At the HSE06 level, CuCNSe (space group R3m, no. 160) shows a mass density of 3.412 g/cm³, a mean nearest-neighbor separation of 1.515 Å, a unit cell dimension a of 4.110 Å, a length of lattice vector c of 16.82 Å and a ⟨d_NN⟩ for Se of 1.821 Å.
At the r2SCAN level, CdZrHfC (space group Amm2, no. 38) (superlattice with 1/1 periodicity) shows a mass density of 9.406 g/cm³, a mean nearest-neighbor separation of 2.396 Å, a unit cell dimension a of 4.640 Å, a b lattice parameter of 3.292 Å, a length of lattice vector c of 18.22 Å and an average distance from Zr to its 2 nearest neighbors of 2.274 Å.
According to PBEsol, In2Al2CoFe3 (space group P4mm, no. 99) (superlattice with 2/2 periodicity) has a mass density of 7.936 g/cm³, a mean nearest-neighbor separation of 2.557 Å, a unit cell dimension a of 2.882 Å, a length of lattice vector c of 12.85 Å, an average distance from Al to its 8 nearest neighbors of 2.467 Å and an average distance from In to its 8 nearest neighbors of 2.734 Å.
At the HSE06 level, ordered BaZr0.5Ti0.5O3 (space group P4mm, no. 99) (superlattice with 1/1 periodicity) shows a mass density of 6.116 g/cm³, a mean nearest-neighbor separation of 2.135 Å, a unit cell dimension a of 5.746 Å, a length of lattice vector c of 4.192 Å, an average distance from Ti to its 6 nearest neighbors of 2.016 Å and an average distance from Zr to its 6 nearest neighbors of 2.097 Å.
At the PBEsol level, beta-HgS (space group F-43m, no. 216) shows a mass density of 7.566 g/cm³, a mean nearest-neighbor separation of 2.550 Å, a unit cell dimension a of 5.889 Å and an average distance from S to its 4 nearest neighbors of 2.550 Å. Experiment gives it a density of 7.7 g/cm³ (metacinnabar (α', cubic)) and a = 5.85 Å (zincblende, 300 K).
At the r2SCAN level, ordered KAu2As0.5P0.5 (space group C2, no. 5) (superlattice with 3/3 periodicity) shows a mass density of 6.448 g/cm³, a mean nearest-neighbor separation of 2.663 Å, a unit cell dimension a of 8.032 Å, a b lattice parameter of 15.15 Å, a length of lattice vector c of 12.97 Å and a conventional unit cell angle β of 108.0 °.
At the HSE06+D3 level, Ta2LuYS8 (space group P2/m, no. 10) (superlattice with 2/2 periodicity) shows a mass density of 5.270 g/cm³, a mean nearest-neighbor separation of 2.475 Å, a unit cell dimension a of 6.470 Å, a b lattice parameter of 3.623 Å, a length of lattice vector c of 23.72 Å and a conventional unit cell angle β of 90.81 °.
According to r2SCAN+D3(BJ), SnTiZr2S2Se6 (space group Cm, no. 8) (superlattice with 1/1 periodicity) has a mass density of 5.036 g/cm³, a mean nearest-neighbor separation of 2.577 Å, a unit cell dimension a of 13.82 Å, a b lattice parameter of 3.703 Å, a length of lattice vector c of 12.87 Å and a conventional unit cell angle β of 117.4 °.
At the r2SCAN level, Zr2Ti2Mn3Rh (space group P4mm) (2 + 2 superlattice) (remark: doubtful) shows a mass density of 6.854 g/cm³, a mean nearest-neighbor separation of 2.751 Å, a unit cell dimension a of 3.122 Å, a length of lattice vector c of 13.57 Å, an average distance from Ti to its 14 nearest neighbors of 2.872 Å and an average distance from Zr to its 14 nearest neighbors of 3.068 Å.
At the PBEsol level, AuPd3Ni2 (space group Cmmm, no. 65) shows a mass density of 12.79 g/cm³, a mean nearest-neighbor separation of 2.623 Å, a unit cell dimension a of 3.829 Å, a b lattice parameter of 11.40 Å, a length of lattice vector c of 3.769 Å and an average distance from Ni to its 12 nearest neighbors of 2.673 Å.
At the r2SCAN+D3(BJ) level, HfZrTi2Te8 (space group P2/m) (1 + 1 superlattice) shows a mass density of 6.662 g/cm³, a mean nearest-neighbor separation of 2.805 Å, a unit cell dimension a of 6.724 Å, a b lattice parameter of 3.885 Å, a length of lattice vector c of 13.23 Å and a conventional unit cell angle β of 90.17 °.
At the r2SCAN level, MnNi5 (space group Amm2) shows a mass density of 8.744 g/cm³, a mean nearest-neighbor separation of 2.459 Å, a unit cell dimension a of 4.046 Å, a b lattice parameter of 2.544 Å, a length of lattice vector c of 12.86 Å and an average distance from Ni to its 12 nearest neighbors of 2.496 Å.